DFT results

rev-vdW-DF2//r2SCAN+rVV10 gives the reaction O-[C4H12NSi]* + WCl5 → O-WCl4* + [C4H12NSi]Cl at a full inhibitor layer of bis(dimethylamino)dimethylsilane (bound by SiMe2(NMe2)2 + H* → SiC4H12N* + C2H7N; 2.1 per nm²), less one molecule per cell, on OH-terminated amorphous SiO2 (4.1 OH nm⁻²) (1.45 nm² periodic slab model) (remark: not checked against measurements; one patch of a glass that a learned potential made; the reference layer relaxed to a lower form; the slab has a lower form) an E_TS − E(separated reactants) of 1.36 eV, a ΔE‡ (from the adsorbed state) of 2.16 eV, a reaction energy before product desorption, relative to the separated reactants of -0.31 eV and a ΔE, separated reactants → separated products of 0.57 eV.